r²SCAN ΔSCF on r²SCAN+rVV10 geometries predicts that a C atom (in C9H16HfN2; bonded to H, 2 C and Hf; one of 5 alike) of the adsorbed product of the step O-Hf(C5H5)(NMe2)2* + H → O-Hf(C5H5)(NMe2)(NMeCH2)* + H2 (earlier: HfCp(NMe2)3 binds at O-H and loses NMe2 as HNMe2) on α-cristobalite SiO2(101) with 4.9 single silanols per nm² (coverage 0.61 per nm²) (remark: not checked against measurements; the product may have lower forms) has a shift in carbon 1s binding energy from that of carbon bonded to H, 2 C and Hf in gaseous cyclopentadienyltris(dimethylamido)hafnium of 0.22 eV.

HSE06-D3//r²SCAN+rVV10 gives CF₂ on clean amorphous HfO₂ (molecular adsorbate, areal density 0.84 nm⁻²) (remark: not checked against measurements; one small patch, and a learned potential made the glass; at best metastable, as a reacted form is lower in r2SCAN+rVV10) an adsorption energy (negative if bound) of -2.23 eV.